DFT results

## wurtzite ZnO (P63mc), N on O's site next to N on O's site, charge -1, spin 1/2, about Cs symmetry, nucleus: Zn with 1 N at 1.94 Å and 3 O at 1.99 to 2.02 Å, 1.94 Å from the atom with the most spin, mean of 2 alike
DD-PBE0 on HSE06 geometries results
remark: the isotropic part lacks core polarization
a_iso(⁶⁷Zn): 1.73 MHz
⁶⁷Zn anisotropic hyperfine constant b (A∥ = a + 2b): 2.87 MHz